DFT results

Compound, Space group, Method, Result
AgAuZnGa, F-43m, r²SCAN, plasma frequency ω_p 7.73 eV; rms band velocity at the Fermi level 14.0 ×10⁵ m/s; ρλ 11.6 ×10⁻¹⁶ Ω m²
NiPd6In, P4/mmm, r²SCAN, "plasma frequency ω_p 4.72 eV; rms band velocity at the Fermi level 3.57 ×10⁵ m/s; ρλ 10.2 ×10⁻¹⁶ Ω m²; minimum plasma energy ħω_p 4.46 eV; ω_p,max 4.84 eV; resistivity × MFP along the best axis 9.62 ×10⁻¹⁶ Ω m²"
hexagonal BaPd2Ag3, P6/mmm, r²SCAN, "plasma frequency ω_p 4.87 eV; rms band velocity at the Fermi level 8.07 ×10⁵ m/s; ρλ 17.2 ×10⁻¹⁶ Ω m²; minimum plasma energy ħω_p 4.65 eV; ω_p,max 5.29 eV; resistivity × MFP along the best axis 15.4 ×10⁻¹⁶ Ω m²"
orthorhombic Sr2Pd2Bi, Immm, r²SCAN+rVV10, "plasma frequency ω_p 3.67 eV; rms band velocity at the Fermi level 5.39 ×10⁵ m/s; ρλ 22.7 ×10⁻¹⁶ Ω m²; minimum plasma energy ħω_p 0.65 eV; ω_p,max 5.35 eV; resistivity × MFP along the best axis 12.5 ×10⁻¹⁶ Ω m²"
orthorhombic YZrTi, Pmmn, r²SCAN, "plasma frequency ω_p 1.04 eV; rms band velocity at the Fermi level 1.94 ×10⁵ m/s; ρλ 100 ×10⁻¹⁶ Ω m²; minimum plasma energy ħω_p 0.83 eV; ω_p,max 1.24 eV; resistivity × MFP along the best axis 85.9 ×10⁻¹⁶ Ω m²"
hexagonal ZrCu3Zn2, P63/mmc, r²SCAN, "plasma frequency ω_p 3.99 eV; rms band velocity at the Fermi level 4.35 ×10⁵ m/s; ρλ 14.7 ×10⁻¹⁶ Ω m²; minimum plasma energy ħω_p 3.64 eV; ω_p,max 4.16 eV; resistivity × MFP along the best axis 13.6 ×10⁻¹⁶ Ω m²"
rhombohedral Sc2ZrCu9, R-3m, r²SCAN, "plasma frequency ω_p 3.76 eV; rms band velocity at the Fermi level 3.12 ×10⁵ m/s; ρλ 11.7 ×10⁻¹⁶ Ω m²; minimum plasma energy ħω_p 3.74 eV; ω_p,max 3.77 eV; resistivity × MFP along the best axis 11.1 ×10⁻¹⁶ Ω m²"
Ba2Pt4Ga3Sb, P-4m2, r²SCAN, "plasma frequency ω_p 3.96 eV; rms band velocity at the Fermi level 5.97 ×10⁵ m/s; ρλ 20.0 ×10⁻¹⁶ Ω m²; minimum plasma energy ħω_p 2.18 eV; ω_p,max 4.60 eV; resistivity × MFP along the best axis 15.1 ×10⁻¹⁶ Ω m²"
monoclinic Sr2Ag7Al3, P2/m, r²SCAN, "plasma frequency ω_p 5.42 eV; rms band velocity at the Fermi level 7.53 ×10⁵ m/s; ρλ 13.7 ×10⁻¹⁶ Ω m²; minimum plasma energy ħω_p 4.29 eV; ω_p,max 6.09 eV; resistivity × MFP along the best axis 11.5 ×10⁻¹⁶ Ω m²"
monoclinic Sr3LaMn4O10, Pm, r²SCAN+U, "plasma frequency ω_p 2.19 eV; rms band velocity at the Fermi level 5.60 ×10⁵ m/s; ρλ 60.6 ×10⁻¹⁶ Ω m²; minimum plasma energy ħω_p 0.09 eV; ω_p,max 3.74 eV; resistivity × MFP along the best axis 21.4 ×10⁻¹⁶ Ω m²"
tetragonal TiIr3Ga2, P4/mmm, r²SCAN, "plasma frequency ω_p 5.40 eV; rms band velocity at the Fermi level 7.55 ×10⁵ m/s; ρλ 14.0 ×10⁻¹⁶ Ω m²; minimum plasma energy ħω_p 5.18 eV; ω_p,max 5.83 eV; resistivity × MFP along the best axis 13.1 ×10⁻¹⁶ Ω m²"
DyAlGe, Cmcm, r²SCAN, "plasma frequency ω_p 4.18 eV; rms band velocity at the Fermi level 7.12 ×10⁵ m/s; ρλ 21.1 ×10⁻¹⁶ Ω m²; minimum plasma energy ħω_p 3.40 eV; ω_p,max 4.75 eV; resistivity × MFP along the best axis 15.5 ×10⁻¹⁶ Ω m²"
orthorhombic MgGa14Sn, Amm2, r²SCAN, "plasma frequency ω_p 5.50 eV; rms band velocity at the Fermi level 8.06 ×10⁵ m/s; ρλ 14.0 ×10⁻¹⁶ Ω m²; minimum plasma energy ħω_p 4.87 eV; ω_p,max 6.13 eV; resistivity × MFP along the best axis 11.8 ×10⁻¹⁶ Ω m²"
orthorhombic La4Ni2C5, Pmm2, r²SCAN, "plasma frequency ω_p 2.11 eV; rms band velocity at the Fermi level 2.56 ×10⁵ m/s; ρλ 29.9 ×10⁻¹⁶ Ω m²; minimum plasma energy ħω_p 1.67 eV; ω_p,max 2.60 eV; resistivity × MFP along the best axis 19.7 ×10⁻¹⁶ Ω m²"
orthorhombic VCrB3, Cmcm, r²SCAN, "plasma frequency ω_p 2.83 eV; rms band velocity at the Fermi level 2.48 ×10⁵ m/s; ρλ 16.6 ×10⁻¹⁶ Ω m²; minimum plasma energy ħω_p 2.55 eV; ω_p,max 3.24 eV; resistivity × MFP along the best axis 13.2 ×10⁻¹⁶ Ω m²"
WMnPt2, P4/mmm, r²SCAN, "plasma frequency ω_p 4.34 eV; rms band velocity at the Fermi level 4.27 ×10⁵ m/s; ρλ 13.2 ×10⁻¹⁶ Ω m²; minimum plasma energy ħω_p 3.31 eV; ω_p,max 4.78 eV; resistivity × MFP along the best axis 11.8 ×10⁻¹⁶ Ω m²"
hexagonal Ba3LaTc2O9, P63/mmc, r²SCAN, "plasma frequency ω_p 0.63 eV; rms band velocity at the Fermi level 0.71 ×10⁵ m/s; ρλ 101 ×10⁻¹⁶ Ω m²; minimum plasma energy ħω_p 0.05 eV; ω_p,max 0.77 eV; resistivity × MFP along the best axis 67.3 ×10⁻¹⁶ Ω m²"
La2GaSi2, C2/m, r²SCAN, "plasma frequency ω_p 2.37 eV; rms band velocity at the Fermi level 4.18 ×10⁵ m/s; ρλ 38.6 ×10⁻¹⁶ Ω m²; minimum plasma energy ħω_p 2.18 eV; ω_p,max 2.55 eV; resistivity × MFP along the best axis 32.5 ×10⁻¹⁶ Ω m²"
cubic YIrBi, F-43m, r²SCAN+rVV10, plasma frequency ω_p 4.30 eV; rms band velocity at the Fermi level 4.52 ×10⁵ m/s; ρλ 12.7 ×10⁻¹⁶ Ω m²
tetragonal Ta2Nb5Al, I4/mmm, r²SCAN, "plasma frequency ω_p 4.59 eV; rms band velocity at the Fermi level 3.47 ×10⁵ m/s; ρλ 8.56 ×10⁻¹⁶ Ω m²; minimum plasma energy ħω_p 3.81 eV; ω_p,max 4.94 eV; resistivity × MFP along the best axis 7.53 ×10⁻¹⁶ Ω m²"
tetragonal Hf2MnB2, P4/mbm, r²SCAN, "plasma frequency ω_p 3.29 eV; rms band velocity at the Fermi level 4.23 ×10⁵ m/s; ρλ 20.0 ×10⁻¹⁶ Ω m²; minimum plasma energy ħω_p 2.43 eV; ω_p,max 4.55 eV; resistivity × MFP along the best axis 10.3 ×10⁻¹⁶ Ω m²"
orthorhombic Rh6In5Al, Cmmm, r²SCAN, "plasma frequency ω_p 4.68 eV; rms band velocity at the Fermi level 4.78 ×10⁵ m/s; ρλ 14.9 ×10⁻¹⁶ Ω m²; minimum plasma energy ħω_p 4.62 eV; ω_p,max 4.74 eV; resistivity × MFP along the best axis 13.7 ×10⁻¹⁶ Ω m²"
cubic BiCu3O4, Pm-3n, r²SCAN+U, plasma frequency ω_p 1.96 eV; rms band velocity at the Fermi level 2.64 ×10⁵ m/s; ρλ 36.4 ×10⁻¹⁶ Ω m²; current spin polarisation P -100 %
tetragonal ScNiAl5, P4/mmm, r²SCAN, "plasma frequency ω_p 5.09 eV; rms band velocity at the Fermi level 7.55 ×10⁵ m/s; ρλ 15.1 ×10⁻¹⁶ Ω m²; minimum plasma energy ħω_p 3.46 eV; ω_p,max 5.74 eV; resistivity × MFP along the best axis 12.2 ×10⁻¹⁶ Ω m²"
orthorhombic Ca6MgAl2, Immm, r²SCAN, "plasma frequency ω_p 2.04 eV; rms band velocity at the Fermi level 2.56 ×10⁵ m/s; ρλ 33.1 ×10⁻¹⁶ Ω m²; minimum plasma energy ħω_p 1.98 eV; ω_p,max 2.13 eV; resistivity × MFP along the best axis 31.2 ×10⁻¹⁶ Ω m²"
hexagonal YPd2Al, P63/mmc, r²SCAN, "plasma frequency ω_p 5.17 eV; rms band velocity at the Fermi level 5.78 ×10⁵ m/s; ρλ 11.7 ×10⁻¹⁶ Ω m²; minimum plasma energy ħω_p 4.35 eV; ω_p,max 5.53 eV; resistivity × MFP along the best axis 10.6 ×10⁻¹⁶ Ω m²"
tetragonal SrGeP, P4/nmm, r²SCAN+rVV10, "plasma frequency ω_p 4.15 eV; rms band velocity at the Fermi level 7.52 ×10⁵ m/s; ρλ 24.1 ×10⁻¹⁶ Ω m²; minimum plasma energy ħω_p 2.58 eV; ω_p,max 4.74 eV; resistivity × MFP along the best axis 19.7 ×10⁻¹⁶ Ω m²"
hexagonal Ta6CoAl2, P-62m, r²SCAN, "plasma frequency ω_p 3.84 eV; rms band velocity at the Fermi level 4.47 ×10⁵ m/s; ρλ 15.2 ×10⁻¹⁶ Ω m²; minimum plasma energy ħω_p 1.98 eV; ω_p,max 6.04 eV; resistivity × MFP along the best axis 6.26 ×10⁻¹⁶ Ω m²"
orthorhombic Ac2AgAu3, Pmm2, r²SCAN, "plasma frequency ω_p 4.87 eV; rms band velocity at the Fermi level 6.67 ×10⁵ m/s; ρλ 14.7 ×10⁻¹⁶ Ω m²; minimum plasma energy ħω_p 3.98 eV; ω_p,max 5.27 eV; resistivity × MFP along the best axis 12.8 ×10⁻¹⁶ Ω m²"
tetragonal La2Rh3PdP4, P-4m2, r²SCAN, "plasma frequency ω_p 3.65 eV; rms band velocity at the Fermi level 4.38 ×10⁵ m/s; ρλ 17.0 ×10⁻¹⁶ Ω m²; minimum plasma energy ħω_p 2.22 eV; ω_p,max 4.19 eV; resistivity × MFP along the best axis 12.9 ×10⁻¹⁶ Ω m²"
monoclinic PdPt3Au, C2/m, r²SCAN, "plasma frequency ω_p 5.03 eV; rms band velocity at the Fermi level 3.78 ×10⁵ m/s; ρλ 8.41 ×10⁻¹⁶ Ω m²; minimum plasma energy ħω_p 3.44 eV; ω_p,max 6.13 eV; resistivity × MFP along the best axis 5.99 ×10⁻¹⁶ Ω m²"
monoclinic Nb3WMo, C2/m, r²SCAN, "plasma frequency ω_p 6.97 eV; rms band velocity at the Fermi level 6.70 ×10⁵ m/s; ρλ 7.23 ×10⁻¹⁶ Ω m²; minimum plasma energy ħω_p 6.45 eV; ω_p,max 7.76 eV; resistivity × MFP along the best axis 5.79 ×10⁻¹⁶ Ω m²"